Simulation summary

Formula; System; Theory; Remark; Result
amorphous SiO2 with 4.1 OH per nm²; "reaction O-H* + Ru(dmpd)2 → O-Ru(dmpd)* + Hdmpd (Ru(dmpd)2 = bis(2,4-dimethylpentadienyl)ruthenium) at a full inhibitor layer of bis(dimethylamino)dimethylsilane (bound by SiMe2(NMe2)2 + H* → SiC4H12N* + C2H7N; 2.1 per nm²), 1.45 nm² cell, gas at 10 Pa"; transition-state theory on rev-vdW-DF2//r2SCAN+rVV10; "not checked against measurements; from a constrained structure, not a true saddle; one patch of a glass that a learned potential made; the separated products may be too high; the slab has a lower form; with estimated vibrations"; "log10 of the net rate per site in s⁻¹, ignoring competing reactions (150 °C) -15.7; log10 of the net rate per site in s⁻¹, ignoring competing reactions (250 °C) -13.0; log10 of the net rate per site in s⁻¹, ignoring competing reactions (350 °C) -11.2"
bare (111) face of copper; "reaction Hf(MeCp)2Me(OMe) → Hf(MeCp)2(OMe)* + Me* (Hf(MeCp)2Me(OMe) = methoxo(methyl)bis(methylcyclopentadienyl)hafnium) at a full inhibitor layer of butanethiol (bound by BuSH → C4H9S* + ½ H2; 6.1 per nm²), less one molecule per cell,, cell footprint 1.48 nm², gas pressure set to 10 Pa"; transition-state theory on r2SCAN+rVV10; "not checked against measurements; a lower path may exist; a product has no bond to the surface, and might desorb; a surface atom is drawn up, over an unknown barrier; an unconfirmed saddle; the product can fall back, so it assumes a further step that takes 1 s; with estimated vibrations"; "log10 of the net rate per site in s⁻¹, ignoring competing reactions (150 °C) -33.8; log10 of the net rate per site in s⁻¹, ignoring competing reactions (250 °C) -28.5; log10 of the net rate per site in s⁻¹, ignoring competing reactions (350 °C) -26.2"
bare (110) face of tungsten; "reaction MoCl5 → MoCl4* + Cl* at a full inhibitor layer of 2,2,6,6-tetramethyl-3,5-heptanedione (enol) (bound by Hthd → C11H19O2* + ½ H2; 1.3 per nm²), less one molecule per cell,, cell footprint 1.48 nm², gas pressure set to 10 Pa"; transition-state theory on rev-vdW-DF2//r2SCAN+rVV10; "not checked against measurements; an unconfirmed saddle; other bonds change too; with estimated vibrations"; "log10 of the net rate per site in s⁻¹, ignoring competing reactions (250 °C) 4.1; log10 of the net rate per site in s⁻¹, ignoring competing reactions (400 °C) 4.1; log10 of the net rate per site in s⁻¹, ignoring competing reactions (550 °C) 4.0"
NH2/NH-terminated amorphous Si3N4 (4.3 NH2/nm², 4.3 NH/nm²); "reaction [C4H10O3Si]H* + Ru(EtCp)2 → [C4H10O3Si]Ru(EtCp)* + EtCpH (Ru(EtCp)2 = bis(ethylcyclopentadienyl)ruthenium) at a full inhibitor layer of butyltrihydroxysilane (bound by Si(nBu)(OH)3 + NH2* → SiC4H11O3* + NH3; 3.4 per nm²), less one molecule per cell,, cell footprint 1.16 nm², gas pressure set to 10 Pa"; transition-state theory on r2SCAN+rVV10; "not checked against measurements; its edge-sharing tetrahedra may be unusually reactive; one patch of a glass that a learned potential made; the product can fall back, so it assumes a further step that takes 1 s; the reference layer relaxed to a lower form; the slab has a lower form; with estimated vibrations"; "log10 of the net rate per site in s⁻¹, ignoring competing reactions (150 °C) -15.8; log10 of the net rate per site in s⁻¹, ignoring competing reactions (250 °C) -14.3; log10 of the net rate per site in s⁻¹, ignoring competing reactions (350 °C) -11.4"
OH-terminated amorphous Al2O3 (7.2 OH nm⁻²); "reaction [C2H3O2]* + WF6 → F* + [C2H3O2]WF5* at a full inhibitor layer of acetic acid (bound by AcOH + OH* → C2H3O2* + H2O; 5.4 per nm²), less one molecule per cell,, cell footprint 1.11 nm², gas pressure set to 10 Pa"; transition-state theory on r2SCAN+rVV10; "not checked against measurements; one patch of a glass that a learned potential made; the product can fall back, so it assumes a further step that takes 1 s; the reference layer relaxed to a lower form; the slab has a lower form; with estimated vibrations"; "log10 of the net rate per site in s⁻¹, ignoring competing reactions (250 °C) -13.2; log10 of the net rate per site in s⁻¹, ignoring competing reactions (400 °C) -13.2; log10 of the net rate per site in s⁻¹, ignoring competing reactions (550 °C) -13.2"
OH-terminated amorphous HfO2 (6.7 OH nm⁻²); "reaction O-H* + HfCp(NMe2)3 → O-Hf(C5H5)(NMe2)2* + HNMe2 (HfCp(NMe2)3 = (cyclopentadienyl)tris(dimethylamido)hafnium) at a full inhibitor layer of bis(dimethylamino)dimethylsilane (bound by SiMe2(NMe2)2 + H* → SiC4H12N* + C2H7N; 1.7 per nm²), less one molecule per cell,, cell footprint 1.19 nm², gas pressure set to 10 Pa"; transition-state theory on rev-vdW-DF2//r2SCAN+rVV10; "not checked against measurements; from a constrained structure, not a true saddle; one patch of a glass that a learned potential made; with estimated vibrations"; "log10 of the net rate per site in s⁻¹, ignoring competing reactions (150 °C) 0.3; log10 of the net rate per site in s⁻¹, ignoring competing reactions (250 °C) -1.1; log10 of the net rate per site in s⁻¹, ignoring competing reactions (350 °C) -2.1"
bare (0001) face of ruthenium; "reaction [C2H3O2]* + HfCp(NMe2)3 → NMe2* + [C2H3O2]Hf(C5H5)(NMe2)2* (HfCp(NMe2)3 = (cyclopentadienyl)tris(dimethylamido)hafnium) at a full inhibitor layer of acetic acid (bound by AcOH → C2H3O2* + ½ H2; 7.6 per nm²), cell footprint 1.57 nm², gas pressure set to 10 Pa"; transition-state theory on optB88-vdW//r2SCAN+rVV10; "not checked against measurements; from a constrained structure, not a true saddle; the final products' energy is unknown; with estimated vibrations"; "log10 of the net rate per site in s⁻¹, ignoring competing reactions (150 °C) -69.5; log10 of the net rate per site in s⁻¹, ignoring competing reactions (250 °C) -57.6; log10 of the net rate per site in s⁻¹, ignoring competing reactions (350 °C) -49.4"
bare TiN(100); "reaction Mo(MeCp)(CO)2(NO) → O* + C8H7MoNO2* (Mo(MeCp)(CO)2(NO) = dicarbonyl(methylcyclopentadienyl)(nitrosyl)molybdenum) at a full inhibitor layer of butanethiol (bound by BuSH → C4H9S* + ½ H2; 5.6 per nm²), less one molecule per cell,, 1.78 nm² cell, gas at 10 Pa"; transition-state theory on rev-vdW-DF2//r2SCAN+rVV10; "not checked against measurements; an unconfirmed saddle; the product can fall back, so it assumes a further step that takes 1 s; the reference layer relaxed to a lower form; with estimated vibrations"; "log10 of the net rate per site in s⁻¹, ignoring competing reactions (150 °C) -25.1; log10 of the net rate per site in s⁻¹, ignoring competing reactions (250 °C) -22.1; log10 of the net rate per site in s⁻¹, ignoring competing reactions (350 °C) -21.1"